Computed values

- a-InGaZnO₄ at a low density of 5.24 g/cm³, O atom (bonded to 4 In; 3.40 Å from the defect) at an O vacancy (charge +2; the missing O was bonded to 1 In, 1 Ga and 1 Zn; nearest metals In at 2.6 Å, Zn at 2.9 Å and Zn at 3.4 Å): HSE06 on r²SCAN geometries (remark: such values missed their lab check; a learned potential made the glass; includes a lasting rearrangement of the glass) ¹⁷O quadrupolar coupling constant C_Q -3.91 MHz